First-principles data

RbAlIn₂I₆ [R3] / r2SCAN meta-GGA / volume: 44.7 Å³ per atom
Ti₂Mo [Cmcm] / r2SCAN meta-GGA / D_calc: 6.472 g/cc / average nearest-neighbor distance: 2.562 angstrom / lattice parameter along the a axis: 3.213 angstrom / lattice parameter b: 13.03 angstrom / lattice constant c: 4.701 angstrom / mean distance d_avg of the 14 nearest atoms from the Ti site: 2.973 angstrom